Simulation summary

[PET-OMat-S (machine-learned potential)] PtPd6Ag (space group P4/mmm), Fe at the Pt position (Fe_Pt), site fraction 1/4: energy of substitution = -0.52 eV
[MACE-MPA-0 (machine-learned potential)] BaMgSi (space group Pnma): bulk elastic modulus = 37 GPa
[PET-OMAD-S (machine-learned potential)] Ag2Zn8Ga (space group C2/m): heat of formation = -0.02 eV per atom
[SevenNet-0 (machine-learned potential)] β1-Cu3Al (space group Fm-3m), Fe substituting for Al, 1 in 8: energy of substitution = 2.03 eV
[DFT (PBEsol)] FeNi2 (space group Cmcm), (001) surface, d_slab = 3.5 Å: surface energy = 2.69 J m⁻²
[HLE17] MgBe2S3 (space group Cc), (010) surface, d_slab = 5.5 Å: E_vac − E_VBM = 7.18 eV
[MACE-MPA-0 (machine-learned potential)] Ag4Al5 (space group P-1): heat of formation = -0.04 eV per atom
[vdW-DF-C09] NaSrRhF6 (space group P312), neutral O interstitial, 27-atom cell (remark: doubtful): theoretical largest spacing between adjacent energy levels near the Fermi level = 0.610 eV
[SOGGA11] Ga6PSb5 (space group Pmm2), In at the Ga position (In_Ga) (site 3 of 4), site fraction 1/24: theoretical HOMO-LUMO energy gap ΔEHL = 0.000 eV
[MACE-MPA-0 (machine-learned potential)] Cr2AlB2 MAB phase, (100) surface, d_slab = 4.4 Å: surface energy = 3.04 J m⁻²
[hybrid DFT (HSE06)] NbW3 (space group Fm-3m), (110) surface, d_slab = 6.7 Å: work function = 4.83 eV
[DFT (r2SCAN)] Ge2N2O (space group Cmc2_1), P at the N position (P_N), 4.17% P doping (remark: doubtful: the cell isn't fully relaxed): theoretical largest spacing between adjacent energy levels near the Fermi level = 3.147 eV, theoretical HOMO-LUMO energy gap ΔEHL = 3.147 eV
[DFT (PBEsol)] CuMoO4 (copper molybdate) (space group Cmcm), (110) surface, d_slab = 9.6 Å: work function = 4.96 eV
[hybrid DFT (HSE06)] FePt2Pd2Ni3 (space group P2/m): cell volume per atom = 13.8 Å^3/atom
[DFT (PBEsol)] CaPd3Au2 (space group R-3m), (0001) surface, d_slab = 7.0 Å: theoretical band gap = 0.00 eV
[DFT (r2SCAN)] FePt6Cu (space group Fm-3m), neutral Fe vacancy defect (v_Fe), 32-atom simulation cell (remark: not the ground state; doubtful): total spin magnetic moment of the cell = 12.47 μ_B
[DFT (PBEsol)] B2 ruthenium aluminide, Re at the Al position (Re_Al), site fraction 1/16: density of states N(E) averaged over approximately EF ± 0.4 eV = 0.681 states/eV per atom
[r2SCAN+SOC] ScZrRuGa (space group P4mm), (110) surface, 11.5 Å film: work function = 4.19 eV
[BEEF-vdW] CaMgAg5 (space group I-4m2): cell volume per atom = 21.2 Å^3/atom
[MGGAC] RhPt2Bi4, (001) slab, thickness: approx. 12 Å, indexing: ordered cell: density of states N(E) averaged over approximately EF ± 0.2 eV = 0.564 states/eV per atom
[DFT (PBEsol)] Ta5Pd (space group P4/mmm), (110) surface, d_slab = 9.3 Å: surface energy = 2.57 J m⁻²
[hybrid DFT (HSE06)] Heusler NbNi2Sn (remark: doubtful: it includes the strain energy of another functional's geometry): heat of formation = -0.29 eV per atom
[PBEsol+SOC] TaMo4CN4 (space group P3m1), Cr at the Mo position (Cr_Mo) (site 1 of 4), 25% Cr doping: density of states N(E) averaged over approximately EF ± 0.4 eV = 0.505 states/eV per atom
[DFT (PBEsol)] SrAg3Ga2 (space group C2/m): heat of formation = -0.25 eV per atom